Computed values

- Cs2PoSe in No. 62: r2SCAN+rVV10 E_hull 0.0 meV per atom, E_coh per atom 2.79 eV per atom, ρ_calc 5.29 g cm⁻³, formation energy per atom including spin-orbit coupling -1.092 eV per atom